r2SCAN+rVV10 gives rock-salt SnSb (Fm-3m) a permittivity at 633 nm (ε1) of -34 and a permittivity at 633 nm (ε2) of 26.
r2SCAN predicts that La5PtAg2 (Pbam) has a permittivity at 633 nm (ε1) of -8.9 and a permittivity at 633 nm (ε2) of 17.
r2SCAN+rVV10 gives Ca3Sb4 (Cmcm) a permittivity at 633 nm (ε1) of 4.6 and a permittivity at 633 nm (ε2) of 22.
r2SCAN predicts that La4Ni3Sn (Pmm2) has a permittivity at 633 nm (ε1) of 0.93 and a permittivity at 633 nm (ε2) of 21.